Simulation summary

Compound; Symmetry; System; Functional; E_sol(Y) [eV]; Solution enthalpy ΔH_sol of Y at the solid solubility limit [eV]; Change in crystal volume on incorporating a single yttrium impurity [Å3]
ZrHf4C5; #87; Y at infinite dilution; DFT (r2SCAN); -0.06; 0.86; 6.1
Hf3N; #167; Y at infinite dilution; DFT (r2SCAN); 0.88; 0.88; 6.1